Simulation summary

r2SCAN-D4//ωB97X-D3(BJ) run on gas-phase ligand exchange Ru(C2H5)Cp(CO)2 + SiH2I2 → RuCpI(CO)2 + SiH2ICH2CH3 (remark: not checked against measurements) finished: ΔH of reaction at 298 K = -61.1 kJ/mol
PW6B95-D3(BJ)//ωB97X-D3(BJ) run on Hf(OH)Cl₃ + H₂O → Hf(OH)₂Cl₂ + HCl (gas-phase protonolysis) (remark: the same calculation in ωB97M-V missed its lab check on transition metals' reaction enthalpies) finished: ΔH of reaction at 298 K = 21.8 kJ/mol
r2SCAN-D4//ωB97X-D3(BJ) run on gas-phase protolysis Ni(EtCp)2 + HCl → Ni(EtCp)Cl + EtCpH, EtCpH: 1-ethylcyclopentadiene (remark: the same calculation in ωB97M-V missed its lab check on transition metals' reaction enthalpies) finished: ΔH of reaction at 298 K = 9.8 kJ/mol
ωB97M-V//ωB97X-D3(BJ) run on the gas-phase protolysis TaBr5 + CH3SH → Ta(CH3S)Br4 + HBr (remark: this method missed its lab check on transition metals' reaction enthalpies) finished: ΔH of reaction at 298 K = 16.5 kJ/mol, reaction Gibbs free energy (T = 100 °C, p = 1 bar) = 21.6 kJ/mol, reaction Gibbs free energy (T = 200 °C, p = 1 bar) = 22.9 kJ/mol, reaction Gibbs free energy (T = 300 °C, p = 1 bar) = 24.1 kJ/mol, reaction Gibbs free energy (T = 400 °C, p = 1 bar) = 25.2 kJ/mol
PW6B95-D3(BJ)//ωB97X-D3(BJ) run on gas-phase reaction Ru(C2H5)Cp(CO)2 + Si(OH)(OSiH3)3 → Ru(C2H5)(OH)(CO)2 + Si(OSiH3)3(cyclo[CHCHCHCHCH]), second reactant: a molecular model of a lone silanol; surface modeled: silica (remark: not checked against measurements) finished: ΔH of reaction at 298 K = 264.1 kJ/mol
ωB97M-V//ωB97X-D3(BJ) run on Ti(OH)₃I + H₂O → Ti(OH)₄ + HI (gas-phase protonolysis) (remark: this method missed its lab check on transition metals' reaction enthalpies) finished: ΔH of reaction at 298 K = 17.2 kJ/mol, reaction Gibbs free energy (T = 100 °C, p = 1 bar) = 18.6 kJ/mol, reaction Gibbs free energy (T = 200 °C, p = 1 bar) = 18.5 kJ/mol, reaction Gibbs free energy (T = 300 °C, p = 1 bar) = 18.4 kJ/mol, reaction Gibbs free energy (T = 400 °C, p = 1 bar) = 18.0 kJ/mol
PBE0-D3(BJ)//ωB97X-D3(BJ) run on the gas-phase ligand exchange Ti(CH3)Cl3 + Al(C2H5)3 → Ti(C2H5)(CH3)Cl2 + Al(C2H5)2Cl (remark: not checked against measurements) finished: ΔH of reaction at 298 K = -7.9 kJ/mol
PBE0-D3(BJ)//ωB97X-D3(BJ) run on gas-phase reaction of SiH(N(CH₃)₂)3 and SiH₂Cl₂ yielding SiHCl(N(CH₃)₂)2 and SiH₂ClN(CH₃)₂ (remark: not checked against measurements) finished: ΔH of reaction at 298 K = -22.8 kJ/mol
PBE0-D3(BJ)//ωB97X-D3(BJ) run on the gas-phase ligand exchange SiBr4 + Al(N(CH3)2)3 → SiBr3N(CH3)2 + Al(N(CH3)2)2Br (remark: not checked against measurements) finished: ΔH of reaction at 298 K = -78.5 kJ/mol
r2SCAN-D4//ωB97X-D3(BJ) run on the gas-phase oxygen transfer NbHCp2 + N2O → NbH(O)Cp2 + N2 (remark: the same calculation in ωB97M-V missed its lab check on transition metals' reaction enthalpies) finished: ΔH of reaction at 298 K = -391.6 kJ/mol
PBE0-D3(BJ)//ωB97X-D3(BJ) (ωB97X-V for some structures) run on gas-phase oxidative addition of GeH₄ to Ru(C₆H₆) to form RuH(C₆H₆)(GeH₃) (remark: the same calculation in ωB97M-V missed its lab check on transition metals' reaction enthalpies) finished: ΔH of reaction at 298 K = -176.3 kJ/mol
ωB97M-V//ωB97X-D3(BJ) run on the gas-phase ligand exchange MoI4 + SiH(CH3)3 → MoHI3 + SiI(CH3)3 (remark: not checked against measurements) finished: ΔH of reaction at 298 K = 18.2 kJ/mol, reaction Gibbs free energy (T = 100 °C, p = 1 bar) = 9.0 kJ/mol, reaction Gibbs free energy (T = 200 °C, p = 1 bar) = 5.7 kJ/mol, reaction Gibbs free energy (T = 300 °C, p = 1 bar) = 2.1 kJ/mol, reaction Gibbs free energy (T = 400 °C, p = 1 bar) = -1.6 kJ/mol
PW6B95-D3(BJ)//ωB97X-D3(BJ) run on the gas-phase oxidative addition WCp2 + HI → WHCp2I (remark: the same calculation in ωB97M-V missed its lab check on transition metals' reaction enthalpies; strong spin-orbit coupling is left out) finished: ΔH of reaction at 298 K = -251.6 kJ/mol
PW6B95-D3(BJ)//ωB97X-D3(BJ) run on bimolecular gas-phase exchange SiBr₄ + In(CH₃)₃ → SiBr₃CH₃ + In(CH₃)₂Br (remark: not checked against measurements) finished: ΔH of reaction at 298 K = -117.5 kJ/mol
r2SCAN-D4//ωB97X-D3(BJ) run on the gas-phase protolysis SiCl4 + CH3CH2OH → SiCl3OCH2CH3 + HCl finished: ΔH of reaction at 298 K = -31.7 kJ/mol
PW6B95-D3(BJ)//ωB97X-D3(BJ) run on the gas-phase ligand exchange SiH2I2 + SiCl(CH3)3 → SiH2ClI + SiI(CH3)3 (remark: not checked against measurements) finished: ΔH of reaction at 298 K = 3.5 kJ/mol
PBE0-D3(BJ)//ωB97X-D3(BJ) run on the gas-phase ligand exchange MoO2I2 + Al(N(CH3)2)3 → MoO2(N(CH3)2)I + Al(N(CH3)2)2I (remark: not checked against measurements) finished: ΔH of reaction at 298 K = -64.3 kJ/mol
CCSD(T)//ωB97X-D3(BJ) run on Ta(CH₂)(CH₃)₂Cl₂ + H₂O abstraction channel of the gas-phase Ta(CH₃)₃Cl₂ + OH reaction (remark: the same calculation in ωB97M-V missed its lab check on transition metals' reaction enthalpies) finished: ΔH of reaction at 298 K = -87.1 kJ/mol
CCSD(T)//ωB97X-D3(BJ) run on ligand exchange between VCl₄ and SiH₃N(CH₃)₂ to give V(N(CH₃)₂)Cl₃ and SiH₃Cl in the gas phase (remark: not checked against measurements) finished: ΔH of reaction at 298 K = -68.9 kJ/mol
ωB97M-V//ωB97X-D3(BJ) run on gas-phase ligand-exchange reaction Ir(hfac)(CO)₂ + Al(CH₃)₃ → Ir(CH₃)(CO)₂ + Al(hfac)(CH₃)₂, hfac: hexafluoroacetylacetonate (remark: not checked against measurements) finished: ΔH of reaction at 298 K = -16.5 kJ/mol, reaction Gibbs free energy (T = 100 °C, p = 1 bar) = -21.7 kJ/mol, reaction Gibbs free energy (T = 200 °C, p = 1 bar) = -23.7 kJ/mol, reaction Gibbs free energy (T = 300 °C, p = 1 bar) = -25.7 kJ/mol, reaction Gibbs free energy (T = 400 °C, p = 1 bar) = -27.9 kJ/mol
CCSD(T)//ωB97X-D3(BJ) run on bimolecular gas-phase exchange BCl(CH₃)₂ + Al(CH₃)₃ → B(CH₃)₃ + Al(CH₃)₂Cl (remark: not checked against measurements) finished: ΔH of reaction at 298 K = -76.9 kJ/mol
r2SCAN-D4//ωB97X-D3(BJ) run on gas-phase protolysis Sc(Me-amd)Cp2 + CH3OH → Sc(CH3O)Cp2 + HMe-amd, HMe-amd: N,N'-dimethylacetamidine, Me-amd: N,N'-dimethylacetamidinate (remark: the same calculation in ωB97M-V missed its lab check on transition metals' reaction enthalpies) finished: ΔH of reaction at 298 K = 29.7 kJ/mol
r2SCAN-D4//ωB97X-D3(BJ) run on bimolecular gas-phase exchange AlH(C₂H₅)₂ + BH₃ → AlH₂(C₂H₅) + BH₂CH₂CH₃ (remark: not checked against measurements) finished: ΔH of reaction at 298 K = -22.8 kJ/mol
r2SCAN-D4//ωB97X-D3(BJ) run on gas-phase oxidative addition IrCp(CO) + Cl2 → IrCpCl2(CO) (remark: the same calculation in ωB97M-V missed its lab check on transition metals' reaction enthalpies; strong spin-orbit coupling is left out) finished: ΔH of reaction at 298 K = -397.5 kJ/mol
CCSD(T)//ωB97X-D3(BJ) run on bimolecular gas-phase exchange SnCl₄ + BBr₃ → SnBrCl₃ + BBr₂Cl (remark: not checked against measurements) finished: ΔH of reaction at 298 K = -23.0 kJ/mol
ωB97M-V//ωB97X-D3(BJ) run on gas-phase oxidative addition of HBr to RhH(CO)₃ to form RhH₂Br(CO)₃ (remark: this method missed its lab check on transition metals' reaction enthalpies) finished: ΔH of reaction at 298 K = -64.0 kJ/mol, reaction Gibbs free energy (T = 100 °C, p = 1 bar) = -7.7 kJ/mol, reaction Gibbs free energy (T = 200 °C, p = 1 bar) = 8.0 kJ/mol, reaction Gibbs free energy (T = 300 °C, p = 1 bar) = 23.7 kJ/mol, reaction Gibbs free energy (T = 400 °C, p = 1 bar) = 39.4 kJ/mol
CCSD(T)//ωB97X-D3(BJ) run on TiF₂I₂ + HF → TiF₃I + HI (gas-phase protonolysis) (remark: the same calculation in ωB97M-V missed its lab check on transition metals' reaction enthalpies) finished: ΔH of reaction at 298 K = -25.6 kJ/mol
r2SCAN-D4//ωB97X-D3(BJ) run on addition reaction WO₂Cl₂ + H₂S → WO(OH)(SH)Cl₂ in the gas phase (remark: not checked against measurements) finished: ΔH of reaction at 298 K = -18.7 kJ/mol
CCSD(T)//ωB97X-D3(BJ) run on bimolecular gas-phase exchange TaCl₅ + Ga(CH₃)₃ → Ta(CH₃)Cl₄ + Ga(CH₃)₂Cl (remark: not checked against measurements) finished: ΔH of reaction at 298 K = -19.7 kJ/mol
PBE0-D3(BJ)//ωB97X-D3(BJ) run on bimolecular gas-phase exchange CuI + SiH₂Cl₂ → CuH + SiHCl₂I (remark: not checked against measurements) finished: ΔH of reaction at 298 K = 84.6 kJ/mol
PW6B95-D3(BJ)//ωB97X-D3(BJ) run on abstraction reaction CH₃ + Rh(Me-amd)(CO)₂ → CH₄ + Rh(CH₃NC(CH₂)NCH₃)(CO)₂ (gas phase), Me-amd: N,N'-dimethylacetamidinate (remark: the same calculation in ωB97M-V missed its lab check on transition metals' reaction enthalpies) finished: ΔH of reaction at 298 K = -42.8 kJ/mol
PW6B95-D3(BJ)//ωB97X-D3(BJ) run on gas-phase protolysis Mo((CH3)3CN)2(N(CH3)2)2 + HI → Mo((CH3)3CN)2(N(CH3)2)I + HN(CH3)2 (remark: the same calculation in ωB97M-V missed its lab check on transition metals' reaction enthalpies) finished: ΔH of reaction at 298 K = -91.2 kJ/mol